Crystal; Symmetry; Case; Theory; Result
tetragonal BeCN2; I-4m2; +2% uniaxial strain parallel to [001]; DFT (r2SCAN); "frequency of the lowest Γ-point optical mode (negative values denote imaginary frequencies) 361.9 cm⁻¹; κ_L (⊥ c, 300 K) 69.33 W/(m K)"
tetragonal scandium rhodium silicide ScRh2Si2; I4/mmm; at the lattice parameters of ScCu2Si2; SCAN; density of states within about 0.2 eV of the Fermi energy 0.357 states/eV per atom